We ran r²SCAN+U on alpha-manganese tetrafluoride and found that its Mn 3d orbital occupancy per atom is 4.6, its occupied Mn 3d band center relative to the valence band maximum is -3.72 eV, its F 2p orbital occupancy per atom is 5.5 and its occupied F 2p band center relative to the valence band maximum is -2.50 eV. We ran r2SCAN meta-GGA on RuMgSi in No. 62 and found that its single-crystal elastic constant C44 is 79.6 GPa, its single-crystal elastic constant C55 is 55.0 GPa and its single-crystal elastic constant C66 is 61.4 GPa. When AuK$_{2}$H in No. 63 is calculated with r²SCAN+rVV10, the calculated direct band gap with SOC is 0.61 eV. We ran r2SCAN meta-GGA on Ni$_{2}$Ti$_{2}$Sc in No. 127 and found that its saturation magnetization is 0.086 T and its spin polarization at E$_{F}$ is 16 %. We ran r²SCAN+rVV10 on CuCaRb$_{2}$Cl$_{5}$ in No. 36 and found that its E$_{hull}$ is 24 meV per atom, its cohesive energy of the solid is 3.72 eV/atom and its crystallographic density D$_{x}$ is 3.05 g/cm3. When ordered Ba$_{1.5}$Ca$_{0.5}$ReN$_{3}$ in No. 164 is calculated with r²SCAN shifted to the HSE06 gap, the calculated onset energy in excess of the band gap E$_{g}$ is 0.58 eV, the direct absorption edge (α = 10 μm⁻¹) is 3.49 eV, the α$_{dir}$(589 nm) is 0.00 per μm and the theoretical maximum power conversion efficiency of a 0.5 μm thick solar cell from direct absorption is 7.4 %. When Sm$_{2}$LaRb$_{3}$S$_{6}$ in No. 12 is calculated with r²SCAN+rVV10 shifted to the HSE06 gap, the refractive index n (λ → ∞) is 2.15, the high-frequency dielectric constant ε$_{∞}$ is 4.61, the real refractive index (589 nm) is 2.25, the Δn (long-wavelength limit) is 0.101, the double refraction for 589 nm light is 0.127 and the ν$_{d}$ is 14. When InAg$_{5}$Sr in No. 119 is calculated with r2SCAN meta-GGA, the single-crystal elastic constant C11 is 101 GPa, the single-crystal elastic constant C12 is 61.3 GPa, the single-crystal elastic constant C13 is 47.2 GPa, the single-crystal elastic constant C33 is 128 GPa, the single-crystal elastic constant C44 is 14.8 GPa and the single-crystal elastic constant C66 is 26.1 GPa. When AlMo$_{4}$ in No. 87 is calculated with r2SCAN meta-GGA, the single-crystal elastic constant C11 is 384 GPa, the single-crystal elastic constant C12 is 144 GPa, the single-crystal elastic constant C13 is 165 GPa, the single-crystal elastic constant C33 is 387 GPa, the single-crystal elastic constant C44 is 124 GPa and the single-crystal elastic constant C66 is 99.2 GPa. When U$_{3}$Na$_{2}$Se$_{8}$ in No. 12 is calculated with r²SCAN+rVV10, the magnetic moment is 0.15 μB/atom. We ran r²SCAN+rVV10 on In$_{2}$CuPSe$_{2}$ in No. 119 and found that its average Cu Bader charge is 0.41 e, its average In Bader charge is 1.04 e, its average P Bader charge is -0.95 e and its average Se Bader charge is -0.76 e. When Ru3PtAl4 in Pmmm is calculated with r2SCAN meta-GGA, the Fermi-level density of states g(E$_{F}$) in the presence of SOC is 0.52 per eV per atom and the E$_{coh}$ with spin-orbit coupling is 5.60 eV/atom.